Computed values

With r2SCAN molecular dynamics, we obtain for one impact of a neutral 25 eV Ar atom on a-SiO₂, 2.1 –OSiMe3 + 2.1 –OH per nm² (normally incident, aimed 1.65 Å from H at height 1.5 Å and 0.92 Å from O at depth 1.2 Å, substrate temperature 0 K, depths relative to the highest substrate atom, negative above it) (remark: one trajectory, not a mean; a learned potential made the glass) a depth of the projectile (at 1.2 fs) of -3.97 Å, a depth of the projectile (at 7.1 fs) of -3.32 Å, a depth of the projectile (at 13 fs) of -2.67 Å, a depth of the projectile (at 19 fs) of -2.03 Å, a depth of the projectile (at 25 fs) of -1.38 Å and a depth of the projectile (at 31.1 fs) of -0.74 Å.